{"formula": "nitrogen incorporated in place of oxygen in an amorphous Ga-Zn-O network (Ga-to-Zn ratio of 1 to 1)", "case": "at an O site originally bonded to Ga at 1.83 Å, Ga at 1.84 Å, Zn at 1.98 Å, Fermi level at the conduction band minimum, against ½N2 and ½O2", "xc": "r2SCAN meta-GGA", "remark": "a learned potential made the glass; not checked against measurements, and a related check on crystals missed; a single hole may be bound too weakly; one site in one model", "charged-state formation energy (q = 0) [eV]": 4.43}
{"formula": "clean (110) facet of W", "case": "(cyclopentadienyl)tris(dimethylamido)hafnium adsorbed on a full inhibitor layer of acetic acid (bound by AcOH → C2H3O2* + ½ H2; 7.4 per nm²), less one molecule per cell,, 1.48 nm² cell", "xc": "r²SCAN+rVV10", "remark": "not checked against measurements", "molecular E_ads, negative for exothermic adsorption [eV]": -0.51}
{"formula": "surface decomposition of CH3OH* to CH2OH* + H* on the Si termination of tetragonal-phase MoSi2(112)", "xc": "r²SCAN+rVV10//rev-vdW-DF2", "remark": "not checked against measurements", "reaction energy with each species adsorbed separately [eV]": -0.40}
{"formula": "the gas-phase ion-pair formation e⁻ + AlCl2(dmae) → AlCl2⁻ + dmae⁺ (rearranged) + e⁻", "case": "dmae: 2-dimethylaminoethoxo", "xc": "ωB97M-V//ωB97X-D3(BJ)", "remark": "not checked against measurements", "thermodynamic energy threshold E_thr at 0 K [eV]": 8.61}